DFT results

Formula, Symmetry, Functional, MAE per unit volume [MJ/m³], Magnetocrystalline anisotropy (MCA) [meV per magnetic atom]
Zr2Mn3Al, P63/mmc, r²SCAN+SOC, 0.083, 0.018